Calculated properties

RhIr5 (space group P4/mmm); r2SCAN; Bader partial charge averaged over Rh sites: 0.09 e; Bader partial charge averaged over Ir sites: -0.02 e
dicobalt silicide (space group No. 57); r2SCAN; Bader partial charge averaged over Co sites: -0.15 e; Bader partial charge averaged over Si sites: 0.30 e
Mg3Ni2Ga intermetallic (space group No. 227); r2SCAN; Bader partial charge averaged over Mg sites: 1.43 e; Bader partial charge averaged over Ni sites: -1.94 e; Bader partial charge averaged over Ga sites: -0.43 e
FrNpSe2 (space group P63/mmc); r2SCAN+rVV10; Bader partial charge averaged over Fr sites: 0.77 e; Bader partial charge averaged over Np sites: 1.80 e; Bader partial charge averaged over Se sites: -1.29 e